Computed values

- rhombohedral CsGeCl<sub>3</sub>: G0W0@r2SCAN offset of the lowest direct bandgap above the fundamental bandgap in one-shot GW before excitonic corrections 0.00 eV
- TlBa<sub>2</sub>NbO<sub>6</sub> (I4/m): G0W0@r2SCAN offset of the lowest direct bandgap above the fundamental bandgap in one-shot GW before excitonic corrections 0.13 eV
- CsGaSe2-mC16 (C2/c): G0W0@r2SCAN offset of the lowest direct bandgap above the fundamental bandgap in one-shot GW before excitonic corrections 0.03 eV
- GaBF<sub>4</sub> (Pbcn): G0W0@r2SCAN offset of the lowest direct bandgap above the fundamental bandgap in one-shot GW before excitonic corrections 0.13 eV
- RbSeO2F (P21/m): G0W0@r2SCAN offset of the lowest direct bandgap above the fundamental bandgap in one-shot GW before excitonic corrections 0.01 eV
- Rb3Ga4AsBr12 (I23): G0W0@r2SCAN offset of the lowest direct bandgap above the fundamental bandgap in one-shot GW before excitonic corrections 0.00 eV
- Ba<sub>2</sub>AgF<sub>7</sub> (P-1): G0W0@r2SCAN offset of the lowest direct bandgap above the fundamental bandgap in one-shot GW before excitonic corrections 0.02 eV